Q: What does HSE06 on r2SCAN geometries give for an O atom (of a hydroxyl; neighbours Zn at 2.03 Å (which has 3 O), In at 2.23 Å (6 O); H at 0.985 Å; 0.98 Å from the defect) at interstitial H (charge +1; as a hydroxyl; nearest metals Zn at 2.4 Å, In at 2.6 Å, Zn at 2.8 Å, Ga at 3.2 Å and Ga at 3.4 Å) in In-Ga-Zn oxide (amorphous, 3:2:1 metal atomic ratio) (remark: such values missed their lab check; a learned potential made the glass; the sign means little, as η is near 1)?
A: The ¹⁷O NMR quadrupolar coupling parameter C_Q is 5.35 MHz and the EFG asymmetry parameter η is 0.78.

Task: estimate the HSE06 ΔSCF on r2SCAN+rVV10 geometries result for a C atom (in C4H13N2OSn; bonded to 3 H and N; C-N 1.48 Å; one of 2 alike) of the adsorbed product of the step O-Sn(NMe2)3* + H2O → O-Sn(NMe2)2(OH)* + HNMe2 (earlier: Sn(NMe2)4 binds at O-H and loses NMe2 as HNMe2) on amorphous InGaZnO4 surface at a coverage of 6.9 OH per nm² (surface coverage 0.86 nm⁻²) (remark: its lab check passed, but had no case like this; one small patch, and a learned potential made the glass; the surface is metastable, as it has a lower form; the product may have lower forms).
Answer: C 1s binding energy (referenced to the vacuum level of the adsorbate-free surface, calibrated to one measured line) 290.18 eV

Q: What does optB88-vdW//rev-vdW-DF2 give for Mo((CH3)3CN)2Cl2 adsorbed on Mo(110) precovered with 2.3 (CH3)3CN per nm² (supercell area of 1.75 nm²) (remark: the same calculation in rev-vdW-DF2 missed its lab check on clean surfaces; it may split as it lands)?
A: The adsorption energy (negative values indicate binding) is -3.56 eV.

Q: What does r2SCAN+rVV10 give for SiMe3Cl adsorbed on bare rutile GeO2(110) (non-dissociative adsorption, θ = 0.93 nm⁻²) (remark: at best metastable, as a reacted form is lower in r2SCAN+rVV10)?
A: The Bader net charge on the adsorbed molecule or its fragments is 0.13 e and the adsorption-induced change in vacuum level, ΔE_vac is -1.31 eV.

Q: What does PBE0-D3(BJ)/SMD//B3LYP-D4 with 12 explicit outer waters give for the aqueous equilibrium [Fe(H2O)6]³⁺ + C6H18N4 ⇌ [Fe(C6H19N4)(OH)(H2O)2]³⁺ + 3 H2O (ligand, in any protonation state: triethylenetetramine) (remark: the same calculation in ωB97M-V/SMD missed its lab check; the method's mean absolute error on like measurements is 3.3 log units)?
A: The log10 of the complex formation constant at 25 °C is 23.1.

Q: What does PBEsol give for Ni45Al30C25 (amorphous) (quenched from the melt) (remark: some light atoms bonded to each other; not fully relaxed; a learned potential made the glass)?
A: The density d is 5.78 g/cm3.

Q: What does HSE06 give for the Al vacancy in θ-Al2O3 (C2/m, no. 12) (4-fold O-coordinated Al site, mean distance 1.77 Å, total magnetic moment 2 μB for q = -1 and 1 μB for q = -2, metastable configuration for q = -2)?
A: The configuration coordinate displacement ΔQ for the -1/-2 transition is 1.57 amu^½ Å and the largest atom displacement on changing charge state, -1/-2 is 0.16 angstrom.

Q: What does r2SCAN+rVV10 give for a freestanding ZrO2 membrane with (100) faces and 6 cation layers, derived from the polar oIII polymorph (Pca2_1) (c as the polar axis, adsorbate-free 1×2 supercell of area 51 Å² containing 2 Al_Zr and 1 V_O, dopants in the first cation layer from the surface) (remark: not checked against measurements)?
A: The mean Δ bond vector, doped vs undoped, in cation layer 1 from the dopant-side face is 0.68 angstrom, the mean Δ bond vector, doped vs undoped, in cation layer 2 from the dopant-side face is 0.18 angstrom, the mean Δ bond vector, doped vs undoped, in cation layer 3 from the dopant-side face is 0.06 angstrom, the mean Δ bond vector, doped vs undoped, in cation layer 4 from the dopant-side face is 0.02 angstrom, the mean Δ bond vector, doped vs undoped, in cation layer 5 from the dopant-side face is 0.01 angstrom and the mean Δ bond vector, doped vs undoped, in cation layer 6 from the dopant-side face is 0.01 angstrom.

Task: estimate the r²SCAN result for a Zn atom (neighbours O at 1.84, 1.86 and 2.05 Å; nearest metal Zn at 2.67 Å; 2.53 Å from the defect) at an O vacancy (charge +2; the missing O was bonded to 2 Ga and 1 Zn; nearest metals Ga at 2.0 Å, Ga at 2.1 Å, Zn at 2.5 Å, Ga at 3.3 Å and Ga at 3.4 Å) in amorphous Ga-Zn mixed oxide with a molar Ga-to-Zn ratio of 1:1 (remark: not checked against measurements; a learned potential made the glass; without the cell's charged background, about 0.2 eV higher per unit of positive charge; with the core hole its sign may differ).
Answer: Zn 1s binding energy shift without final-state effects, relative to the Zn average in the defect-free film 1.24 eV and Zn 1s BE shift (initial state only, same atom, defective minus pristine) 1.20 eV

Q: What does TASK on r2SCAN+rVV10 geometries give for a ferroelectric o-phase (Pca21) Hf0.5Zr0.5O2 (001) layer between two grounded Mo (110) contacts (8 cation planes thick, ordered alloy, bcc Mo strained to fit the film, abrupt single-domain model, polarization counted from cubic fluorite, with Hf in place of all the outermost cations at its top interface, at the bottom electrode) (remark: the same calculation in r2SCAN+rVV10 missed its lab check; includes any change in the interface's bonding)?
A: The change in electron Schottky barrier height on polarization reversal (P away from minus toward the electrode) is -0.06 eV.

Q: What does r2SCAN-D4/SMD//B3LYP-D4 give for the aqueous hydrolysis of the silicon model compound SiF3-SiH2OH at the Si-Si bond (associative reaction in pure water with 3 more waters included explicitly) (remark: this method missed its lab check)?
A: The ΔG‡(25 °C, largest rise from reactants or any earlier minimum) is 90.3 kJ mol⁻¹ and the log₁₀(k_TST/s⁻¹) per bond (pure H₂O, 25 °C) is -3.0.

Q: What does RPBE//r2SCAN+rVV10 give for the reaction O-Ta(NMe2)2(OH)2* + H2O → O-Ta(NMe2)(OH)3* + HNMe2 (co-reactant's ligand exchange; following O-H* + Ta(NMe2)5 → O-Ta(NMe2)4* + HNMe2 and then O-Ta(NMe2)4* + H2O → O-Ta(NMe2)3(OH)* + HNMe2 and then O-Ta(NMe2)3(OH)* + H2O → O-Ta(NMe2)2(OH)2* + HNMe2; the grafted Ta is bonded to one O and one OH of the surface) on (101) face of α-cristobalite (SiO2) bearing 4.9 single silanols (≡Si–OH) per square nanometre (cell area 1.63 nm²) (remark: r2SCAN+rVV10 missed its lab check on barriers)?
A: The ΔE‡ relative to the adsorbed reactants is 0.46 eV, the relative energy of the TS (separated reactants = 0) is 0.21 eV, the reverse activation energy relative to the adsorbed products is 1.19 eV and the maximum rise in energy from any state to a later one on the full reaction and desorption profile is 0.60 eV.

Q: What does BEEF-vdW on rev-vdW-DF2 geometries give for an ordered monolayer of the phosphonic acid C12H27O3P (R-PO(OH)2 → RPO3H* + ½ H2, R = dodecyl) on clean Rh(111) single-crystal surface (remark: not checked against measurements; a small difference, which magnifies errors)?
A: The incremental reaction energy per added molecule (4.02 → 4.60 nm⁻², negative if exothermic) is -1.9 eV.

Q: What does r²SCAN give for one sulfur atom captured by a single vacancy in Ru (P6_3/mmc, no. 194) (S coordinated by 9 Ru)?
A: The smallest ħω of the three localized S modes in a rigid host lattice is 16 meV, the energy quantum of the second-highest of the three localised sulfur vibrations with the host held fixed is 21 meV and the highest vibrational mode energy ħω of S (host atoms fixed) is 29 meV.

Task: estimate the r²SCAN result for Co impurity at the coincidence interface of (111)-oriented Rh and (0001)-oriented Ti (areal solute density 1/1.00 nm⁻², commensurate 16:13 surface cells, θ = 13.9°, ε(Ti) = 1.6%, 1.6%) (remark: this method missed its lab check; an idealized interface, with no sites tried inside the Ti; a lower structure may exist; the conductor would break within itself first).
Answer: change in Griffith work of interfacial separation per solute atom (Rice-Wang, negative if embrittling), solute on the titanium fracture surface 0.17 eV and ΔW_sep (solute on the Ti fracture surface) 0.03 J/m^2

Task: estimate the rev-vdW-DF2 with HSE06 band edges result for a Ga-for-Zn substitution in MgZnSe2 (P-4m2, no. 115) (chemically ordered alloy, elemental reservoirs (Δμi = 0 for all species)) (remark: not checked against measurements).
Answer: defect formation energy at mid-gap 0.27 eV and most stable charge state with the Fermi level at midgap 1 e